DFT results

DFT-HSE06 predicts that the (1 1 0) facet of rock-salt strontium sulfide (Fm-3m, #225) (d_slab = 6.3 Å) has a surface energy of 0.93 J/m².
DFT-r2SCAN gives the (1 0 0) facet of Fe2 S2 Tl1 (I4/mmm, #139) (d_slab = 3.6 Å) a surface energy of 0.90 J/m².
MACE-MPA-0 (machine-learned potential) gives the (001) surface of Ti2CrCN2 (Immm) (13.3 Å film) a surface energy of 2.64 J/m².
HSE12s predicts that the (11-20) surface of Ti2VMoC4 (R3m) (4.5 Å film) (remark: doubtful: it includes the strain energy of another functional's geometry) has a surface energy of 3.57 J/m².
DFT-r2SCAN gives the (11-20) facet of Al1 Cu1 F6 (R-3, #148) (d_slab = 9.7 Å) a surface energy of 0.97 J/m².
DFT-r2SCAN predicts that the (1 1 0) facet of In1 Mg1 Rh1 Zr1 (F-43m, #216) (d_slab = 9.3 Å) has a surface energy of 1.48 J/m².
SevenNet-0 (machine-learned potential) gives the (10-10) facet of C1 O2 Zr6 (P-31m, #162) (d_slab = 19.5 Å) a surface energy of 0.88 J/m².
DFT-r2SCAN gives the (0 1 0) facet of Cd1 O6 Sr2 Te1 (C2/m, #12) (d_slab = 11.5 Å) a surface energy of 1.12 J/m².